Calculations on the (11-20) surface of SrCa2N2 (space group P-3m1) (5.9 Å film) with PBEsol+D3 yield an electron affinity (EA) of 1.5 eV.
With r²SCAN+D3(BJ), we obtain for a sheet of ZrTiSe4 (space group C2/m) (2 layers) an electron affinity (EA) of 5.5 eV.
Calculations on the Br₅InTl₄(100) surface (space group I4/m, No. 87) (5.2 Å thin film) with HSE12s+SOC yield an electron affinity (EA) of 2.8 eV.
Calculations on a sheet of HRhS2 (space group Pmn21) (3 layers) with rVV10 yield an electron affinity (EA) of 5.1 eV.